First-principles data

Calculations on Al2Ba5O13Y2Zr (P63/mmc, No. 194) with r2SCAN shifted to the HSE06 gap yield an ordinary refractive index at 589 nm of 1.88 and an index of refraction for c-polarized light (589 nm) of 1.92.
Calculations on AgF11Ta2 (Ibam, No. 72) with r2SCAN shifted to the HSE06 gap yield a refractive index at 589 nm for light polarized along a of 1.53, an index of refraction along b at a wavelength of 589 nm of 1.59 and an index of refraction for c-polarized light (589 nm) of 1.58.
With r2SCAN+U shifted to the HSE06 gap, we obtain for Cs2MnW3O12 (R-3m) an ordinary refractive index at 589 nm of 2.33 and an index of refraction for c-polarized light (589 nm) of 2.51.
With r2SCAN+rVV10 shifted to the HSE06 gap, we obtain for AuInMg2Se4 (I-42m, No. 121) an ordinary refractive index at 589 nm of 2.82 and an index of refraction for c-polarized light (589 nm) of 2.72.
Calculations on Ba2PbTe3 (Immm) with r2SCAN shifted to the HSE06 gap+SOC yield a refractive index at 589 nm for light polarized along a of 3.65, an index of refraction along b at a wavelength of 589 nm of 4.54 and an index of refraction for c-polarized light (589 nm) of 3.43.
With r2SCAN shifted to the HSE06 gap, we obtain for F6SrZn2 (P-31m, No. 162) an ordinary refractive index at 589 nm of 1.46 and an index of refraction for c-polarized light (589 nm) of 1.45.
Calculations on AcK2SbTe4 (P2/m, No. 10) with r2SCAN+rVV10 shifted to the HSE06 gap yield a principal refractive index at 589 nm (axis nearly normal to the ab plane) of 3.23, a refractive index for 589 nm light polarised at an angle of 5° to the a-axis of 3.81 and an index of refraction along b at a wavelength of 589 nm of 4.22.
With r2SCAN+rVV10 shifted to the HSE06 gap, we obtain for BaMgSnTe3 (P21/m, No. 11) a n at 589 nm along the indicatrix axis 6° from the crystallographic c axis of 3.12, a refractive index (589 nm, nearly ⊥ bc plane) of 3.46 and an index of refraction along b at a wavelength of 589 nm of 3.60.
Calculations on Br6KTl2U (R3, No. 146) with r2SCAN+U shifted to the HSE06 gap yield an ordinary refractive index at 589 nm of 1.92 and an index of refraction for c-polarized light (589 nm) of 1.89.
Calculations on BrFORa2 (P3m1, No. 156) with r2SCAN+rVV10 shifted to the HSE06 gap yield an ordinary refractive index at 589 nm of 1.80 and an index of refraction for c-polarized light (589 nm) of 1.83.
With r2SCAN+rVV10 shifted to the HSE06 gap, we obtain for CoFeS2 (Aem2, No. 39) a refractive index at 589 nm for light polarized along a of 4.58, an index of refraction along b at a wavelength of 589 nm of 4.60 and an index of refraction for c-polarized light (589 nm) of 2.69.
With r2SCAN shifted to the HSE06 gap, we obtain for AsCa2MgP (Cmc21, No. 36) a refractive index at 589 nm for light polarized along a of 3.07, an index of refraction along b at a wavelength of 589 nm of 3.07 and an index of refraction for c-polarized light (589 nm) of 3.04.